| formula | symmetry | case | functional | remark | result |
|---|---|---|---|---|---|
| tungsten diselenide (WSe<sub>2</sub>) | - | W primary knock-on atom (PKA), 2H polytype (6 Se neighbours), 150-atom box at 0 K on the r2SCAN+rVV10 lattice, knock-on velocity parallel to [-1 0.5 0.5 0.29], 24° from head-on at a bonded neighbour, clearing the Se atom 2.3 Å ahead by 1.0 Å, single 35.7 eV knock-on run | RPBE on r2SCAN geometries | not checked against measurements | stored energy of the relaxed damage 13.89 eV |
| BN | F-43m | recoiling B atom, bonded to 4 N, 184-atom cell at 0 K, kicked about 3° off [100], 53° from pointing at a bonded neighbour, on a line that passes 0.2 Å from the B atom 3.6 Å ahead | r2SCAN molecular dynamics | not checked against measurements | total formation energy of the relaxed defects left by a recoil of 35.7 eV 15.49 eV |
| molybdenum disulphide (MoS<sub>2</sub>) | - | S primary knock-on atom (PKA), 2H stacking, PKA with 3 bonded Mo, 150-atom cell, 0 K, lattice from r2SCAN+rVV10, launched along [-0.11 -0.89 1 -0.55] (104° from a bonded neighbour), path 1.1 Å from the S atom 4.7 Å in front, one trajectory with 14.3 eV recoil energy | RPBE on r2SCAN geometries | not checked against measurements | stored energy of the relaxed damage 6.38 eV |
| cubic magnesia (MgO) | Fm-3m, cubic | Mg primary knock-on atom (PKA), one 74 eV recoil event along [-1 -0.88 -0.23] in a 184-atom cell at 0 K, 6-fold coordinated by O, launched 42° from the vector to a bonded neighbour, initial line of flight passing 0.6 Å from the Mg atom 2.9 Å ahead | HSE06 on r2SCAN geometries | not checked against measurements; may depend on the cell's size, as an interstitial ended nearer an image of its vacancy | stored energy of the relaxed damage 9.79 eV |